DFT results

1. hexagonal BaTa₃Se₆ [P6₃/mcm]: r2SCAN+rVV10 bulk modulus 59 GPa
2. C15H10F2O [P-1]: r2SCAN+rVV10 nearest neighbours (C–H) 1.08 Å, nearest neighbours (C–O) 1.23 Å, nearest neighbours (C–C) 1.34 Å, nearest neighbours (C–F) 1.35 Å